When cesium lithium cadmium sulfide (CsLiCdS2) (I-4m2, tetragonal) is calculated with GGA-PBEsol (remark: without LO-TO splitting), the highest phonon wavenumber at q = 0 (without LO–TO splitting) is 330 cm-1.
We ran HSE on ScZrRuPt (F-43m) (remark: without LO-TO splitting) and found that its highest phonon wavenumber at q = 0 (without LO–TO splitting) is 249 cm-1.
When cesium potassium copper fluoride (Cs2KCuF6) (Fm-3m, cubic) is calculated with HSE12 (remark: without LO-TO splitting), the highest phonon wavenumber at q = 0 (without LO–TO splitting) is 508 cm-1.
When the La-Pt-Zn-Ag compound La2Pt4ZnAg3 (C222, orthorhombic) is calculated with GGA-PBEsol (remark: without LO-TO splitting), the highest phonon wavenumber at q = 0 (without LO–TO splitting) is 191 cm-1.
We ran HSE on strontium lead selenide (SrPb3Se4) (Cmmm, orthorhombic) (remark: without LO-TO splitting) and found that its highest phonon wavenumber at q = 0 (without LO–TO splitting) is 150 cm-1.
We ran GGA-PBEsol on ordered SnSe0.5S1.5 (R-3m, rhombohedral) (remark: without LO-TO splitting) and found that its highest phonon wavenumber at q = 0 (without LO–TO splitting) is 307 cm-1.
We ran SevenNet-0 (machine-learned potential) on the Hf-Pt compound HfPt8 (I4/mmm, tetragonal) (remark: without LO-TO splitting) and found that its highest phonon wavenumber at q = 0 (without LO–TO splitting) is 130 cm-1.
We ran r²SCAN on Au4 Bi1 Cd2 Sb2 Sn3 (I-42m, tetragonal) (remark: without LO-TO splitting) and found that its highest phonon wavenumber at q = 0 (without LO–TO splitting) is 138 cm-1.
When YScCSe (P63mc) is calculated with PET-MAD-S 1.6 (machine-learned potential) (remark: without LO-TO splitting), the highest phonon wavenumber at q = 0 (without LO–TO splitting) is 556 cm-1.
We ran r²SCAN+D3(BJ) on Ga2 S3 Te1 Tl2 (P3m1, trigonal) (at p = 1.5 GPa) (remark: without LO-TO splitting) and found that its highest phonon wavenumber at q = 0 (without LO–TO splitting) is 286 cm-1.
We ran GGA-PBEsol on CsRbLi2S2 (P4mm) (remark: without LO-TO splitting) and found that its highest phonon wavenumber at q = 0 (without LO–TO splitting) is 388 cm-1.
When CoBiS (Pmn21) (+2.25% biaxial strain in the (010) plane) is calculated with HSE (remark: without LO-TO splitting), the highest phonon wavenumber at q = 0 (without LO–TO splitting) is 328 cm-1.
We ran GGA-PBEsol on titanium gallium antimonide (TiGaSb) (P4/nmm, tetragonal) (remark: without LO-TO splitting) and found that its highest phonon wavenumber at q = 0 (without LO–TO splitting) is 259 cm-1.
When Y6P3TeS2 (C2/m) (+3.38% shear strain between [100] and [010]) is calculated with r²SCAN (remark: without LO-TO splitting), the highest phonon wavenumber at q = 0 (without LO–TO splitting) is 347 cm-1.
We ran GGA-PBEsol on Rb2TeS2 (Cmc21) (remark: without LO-TO splitting) and found that its highest phonon wavenumber at q = 0 (without LO–TO splitting) is 317 cm-1.
We ran HSE on tin indium oxide (Sn3InO) (Pm-3m, cubic) ((001)-plane biaxial strain: -1%) (remark: without LO-TO splitting) and found that its highest phonon wavenumber at q = 0 (without LO–TO splitting) is 94 cm-1.
We ran GGA-PBEsol on the Pd-Cu-Al compound Pd4CuAl3 (P4/mmm, tetragonal) (remark: without LO-TO splitting) and found that its highest phonon wavenumber at q = 0 (without LO–TO splitting) is 316 cm-1.
When WMoSe4 (Cm) (at 6 GPa) is calculated with rVV10 (remark: without LO-TO splitting), the highest phonon wavenumber at q = 0 (without LO–TO splitting) is 329 cm-1.
When Na2 O6 Sn1 Te1 (R3, rhombohedral) is calculated with r²SCAN+D3(BJ)-ATM (remark: without LO-TO splitting), the highest phonon wavenumber at q = 0 (without LO–TO splitting) is 683 cm-1.
When yttrium germanide (YGe2) (I4/mmm, tetragonal) is calculated with PET-OMAD-S (machine-learned potential) (remark: without LO-TO splitting), the highest phonon wavenumber at q = 0 (without LO–TO splitting) is 275 cm-1.
We ran PET-MAD-S 1.6 (machine-learned potential) on tantalum ruthenium germanide (TaRuGe) (P-6m2, hexagonal) (remark: without LO-TO splitting) and found that its highest phonon wavenumber at q = 0 (without LO–TO splitting) is 243 cm-1.
We ran r²SCAN on thallium cadmium zinc fluoride (Tl2CdZnF6) (P4/mmm, tetragonal) (remark: without LO-TO splitting) and found that its highest phonon wavenumber at q = 0 (without LO–TO splitting) is 492 cm-1.
When Ca4PSbBr2 (P2/m) is calculated with GGA-PBEsol (remark: without LO-TO splitting), the highest phonon wavenumber at q = 0 (without LO–TO splitting) is 254 cm-1.
When L21 Co2FeAl ((001)-plane biaxial strain: -3%) is calculated with HISS (remark: without LO-TO splitting), the highest phonon wavenumber at q = 0 (without LO–TO splitting) is 373 cm-1.
When vanadium gallium oxide (V3GaO8) (Cm, monoclinic) (uniaxially strained by -3.6% along [010], zero transverse strain) is calculated with GGA-PBEsol (remark: without LO-TO splitting), the highest phonon wavenumber at q = 0 (without LO–TO splitting) is 950 cm-1.
When strontium magnesium copper arsenide (SrMgCu2As2) (P-3m1, trigonal) is calculated with PET-OMat-S (machine-learned potential) (remark: without LO-TO splitting), the highest phonon wavenumber at q = 0 (without LO–TO splitting) is 244 cm-1.
We ran r²SCAN on Br4 Cl2 Rb2 Zr1 (C2/m, monoclinic) (+2% [010] uniaxial strain) (remark: without LO-TO splitting) and found that its highest phonon wavenumber at q = 0 (without LO–TO splitting) is 307 cm-1.
When Mg2 Se4 Te1 Zn3 (R3m, rhombohedral) (-1.2% [1-100] uniaxial strain) is calculated with HSE (remark: without LO-TO splitting), the highest phonon wavenumber at q = 0 (without LO–TO splitting) is 338 cm-1.
We ran HSEsol on iridium silicide (Ir2Si) (I4/mmm, tetragonal) (with the lattice vectors of Pt2Si) (remark: without LO-TO splitting) and found that its highest phonon wavenumber at q = 0 (without LO–TO splitting) is 360 cm-1.
When As1 S1 Sn2 (R-3m, rhombohedral) (-3.6% [11-20] uniaxial strain) is calculated with r²SCAN (remark: without LO-TO splitting), the highest phonon wavenumber at q = 0 (without LO–TO splitting) is 164 cm-1.
When Ti2Pt2S3Se5 (Pm) (+0.75% uniaxial strain along [001]) is calculated with r²SCAN+D3(BJ) (remark: without LO-TO splitting), the highest phonon wavenumber at q = 0 (without LO–TO splitting) is 342 cm-1.
We ran WC on lithium silver gallium sulfide (LiAgGa2S4) (I-42m, tetragonal) ((001)-plane biaxial strain: +2.4%) (remark: without LO-TO splitting) and found that its highest phonon wavenumber at q = 0 (without LO–TO splitting) is 403 cm-1.